According to N12, the (1 0 0) surface plane of Cd2 S4 Se1 Zn3 (I-4m2, #119) (thickness t = 5.9 Å) (remark: doubtful: it includes the strain energy of another functional's geometry) has a surface energy γ of 0.4 J/m^2.
According to HSEsol, Bi1 Mg1 Pt6 (P4/mmm, #123) has a near-Fermi-level density of states (DOS, window half-width ≈ 0.4 eV) of 0.415 states/eV per atom.
At the r2SCAN+D3(BJ) level, an oxygen-on-fluorine substitution (O_F) (site 3 of 3) in B2 F8 V1 (C2/m, #12) (6.25% O-doped) shows an a of 9.396 Å, a cell parameter along the b axis of 6.010 Å, a c lattice constant of 4.696 Å, an average distance from the dopant atom to the nearest neighboring atom of 1.423 Å and a volumetric strain based on volume per atom of -0.046 %.
According to BEEF-vdW, Hg1 La1 Pd1 Rh3 (R3m, #160) has a near-Fermi-level density of states (DOS, window half-width ≈ 0.4 eV) of 1.244 states/eV per atom and a formation energy referenced to the F-43m phases of LaPd₄Hg and LaRh₄Hg of 30.94 meV per atom.
At the GGA-PBEsol level, a strontium-on-rubidium substitution (Sr_Rb) in Cu1 O1 Rb1 (I4/mmm, #139) (1/12 substitution) (remark: doubtful) shows a net spin magnetization integrated over the cell of 0.237 μ_B and a maximum atom-resolved spin moment of 0.005 μ_B.
According to GGA-PBEsol, the neutral iridium vacancy (V_Ir) (site 1 of 3) in Ir5 Ti6 (Cmmm, #65) (33-atom cell, Ir-rich growth conditions) has an E_f of 2.7 eV.
At the PET-MAD-S 1.6 (machine-learned potential) level, a gold-on-silver substitution (Au_Ag) in Ag1 Cu3 La2 (Fmmm, #69) (1/6 substitution) shows a substitution energy of -1.2 eV.
At the PET-OMat-S (machine-learned potential) level, the (0 1 0) surface plane of Cd1 S3 Se1 Zn3 (Cm, #8) (thickness t = 9.8 Å) shows a surface energy γ of 0.3 J/m^2.